{"compound": "N2NbTi", "space_group": "P-6, #174", "method": "PBEsol", "D_calc [g/cc]": 6.468, "mean nearest-neighbor separation [angstrom]": 2.028, "unit cell dimension a [angstrom]": 5.118, "cell parameter along the c axis [angstrom]": 5.732, "mean radius of the first coordination shell around the titanium site [angstrom]": 2.048}